DFT results

formula, symmetry, method, remark, ΔEf [eV/atom], experimental value
Li3AsO4, I4/mmm, DFT (PBEsol), -, -1.74, "Li3AsO4 (orthorhombic, Pmn21): formation enthalpy -1623.4 kJ/mol, or -2.1032 eV/atom (298 K)"
Pb3ZrTi2O9, P4/mmm, DFT (PBEsol), -, -2.40, -
Sn2Pt2S7Se, P3m1, DFT-LDA, doubtful: it includes the strain energy of another functional's geometry, -0.48, -
MgNiO2, R-3m, r2SCAN meta-GGA, doubtful: it includes the strain energy of another functional's geometry, -2.06, -